Simulation summary

crystal & space group & case & functional & remark & result \\
\hline
alpha-quartz GeO2 & P3121 & interstitial Pd & G0W0 from r2SCAN + r2SCAN relaxation energies & a lower state may be missing; less sure for a partly filled d or f shell; a charge may not be stable; the host's gap may be too narrow; not converged with the cell's size; not checked against measurements & ε(−2/−1) − E_v 6.03 eV \\
alpha-Al2O3 & - & nearest-neighbor C(O)–Zr(Al) pair, ground-state structure at each charge state q & HSE06 hybrid DFT & not checked against measurements & ε(−1/0) − E_v 4.55 eV; pressure coefficient of ε(0/-1) − E_V 13 meV/GPa; d(E_C − E_T)/dp, 0/-1 level 39 meV/GPa \\